Simulation summary

When WP (tungsten phosphide) (space group I41md) is calculated with r²SCAN, the E_f is -0.38 eV per atom.
We ran r2SCAN+D3(BJ) on C7H5NS5 (space group P-1) (-0.5% strain applied along the [100] axis) and found that its E_strain is 0.048 meV per atom and its applied uniaxial stress (σ > 0 for tension) is -0.264 GPa.
In experiments on Mg2GeO4 (spinel, Fd-3m), the optical gap is 5.1 eV (film, spectroscopic ellipsometry). We ran LDA on Mg2GeO4 (space group I-42d) (-1.5% biaxial strain in the (001) plane) and found that its calculated energy gap is 3.28 eV.
When W2MoS4Te2 (space group Cm) (uniaxially strained by +2% along [010], zero transverse strain) is calculated with r2SCAN+D3(BJ), the hole conductivity effective mass (directional harmonic mean) is 0.798 m0, the E_strain is 4.720 meV per atom and the applied uniaxial stress (σ > 0 for tension) is 3.754 GPa.